First-principles data

r2SCAN-D4//PBE0-D3(BJ) gives the gas-phase reaction Be(OEt)2 → Be(OH)(OEt) + C2H4 (remark: not checked against measurements) a ΔH_298K for the reaction of 57.9 kJ/mol.

ωB97M-V//ωB97X-D3(BJ) predicts that the gas-phase silylation Ru(CH3)Cp(CO)2 + Si2H6 → Ru(SiH3)Cp(CO)2 + SiH3CH3 (remark: not checked against measurements) has a 298 K reaction enthalpy of -130.9 kJ/mol, a reaction Gibbs free energy (T = 100 °C, p = 1 bar) of -129.3 kJ/mol, a reaction Gibbs free energy (T = 200 °C, p = 1 bar) of -128.5 kJ/mol, a reaction Gibbs free energy (T = 300 °C, p = 1 bar) of -127.7 kJ/mol and a reaction Gibbs free energy (T = 400 °C, p = 1 bar) of -126.8 kJ/mol.

ωB97M(2)//PBE0-D3(BJ) predicts that the gas-phase reaction BCl2(NiPr2) → BHCl2 + iPrN=CMe2 (remark: not checked against measurements) has a ΔH_298K for the reaction of 195.1 kJ/mol.

PBE0-D3(BJ)//ωB97X-D3(BJ) predicts that the gas-phase ligand exchange InCp + AlH3 → InH + AlH2Cp (remark: not checked against measurements) has a 298 K reaction enthalpy of 74.7 kJ/mol.

r2SCAN-D4//PBE0-D3(BJ) predicts that the gas-phase reaction GeH3(SH) → GeH2 + H2S (remark: not checked against measurements) has a ΔH_298K for the reaction of 202.8 kJ/mol.

PBE0-D3(BJ) predicts that the gas-phase reaction TaMe5 + HF → TaMe4F + CH4 has a ΔH_298K for the reaction of -203.3 kJ/mol and a reaction entropy ΔS_r (298 K, 1 bar) of 14 J/(mol K).

ωB97M(2)//PBE0-D3(BJ) gives the gas-phase reaction Pt(acac)2 + H2O → Pt(OH)(acac) + Hacac (acac: acetylacetonato) (remark: not checked against measurements) a ΔH_298K for the reaction of 213.9 kJ/mol.

ωB97M-V//PBE0-D3(BJ) gives the gas-phase reaction SiH3F → SiHF + H2 (remark: not checked against measurements) a ΔH_298K of reaction of 195.2 kJ/mol.